3C-SiC (F-43m) with Ti on 6.25% of the C sites (3.0×10²¹ cm⁻³), periodic array of neutral dopants, at the undoped r2SCAN lattice, site symmetry 3m, no spin-orbit coupling | LAK on r²SCAN geometries (remark: not checked against measurements; the valence band edge is ill-defined) | calculated mean energy of the Ti d level in the gap (above the valence band edge): 1.38 eV | calculated bottom of the Ti d level in the gap (above the valence band edge): 0.880 eV | calculated top of the Ti d level in the gap (above the valence band edge): 2.11 eV | filling of the Ti d level in the gap: 100 % | share on Ti of the Ti d level in the gap: 46 %